DFT results

gaseous Hf(NMe2)3(OSiH3)⁺, doublet, cation of: tris(dimethylamido)(siloxo)hafnium by ωB97X-D3(BJ) => highest Hirshfeld spin population of any NMe2 group 0.90, Hirshfeld spin population on the siloxo ligand 0.00